DFT results

DFT (r2SCAN) predicts that an O atom (bonded to 2 In, 1 Ga and 1 Zn; 2.92 Å from the defect) at an O vacancy holding one H (charge -1; as H on metal; the missing O was bonded to 1 In, 1 Ga and 1 Zn; nearest metals Zn at 2.0 Å, In at 2.1 Å, Ga at 2.2 Å, Ga at 2.6 Å and Ga at 2.9 Å) in amorphous InGaZnO4 (remark: not checked against measurements; a learned potential made the glass; it may ionize in a larger cell; metals trap two of the electrons, and in HSE06 such forms are almost never as stable as charge +1; without the cell's charged background, about 0.2 eV higher per unit of positive charge; with the core hole its sign may differ) has an O 1s BE shift (initial state only) vs. mean O BE of the defect-free film of 0.38 eV and an initial-state O 1s core-level binding energy shift relative to the same atom in the defect-free structure of 0.03 eV.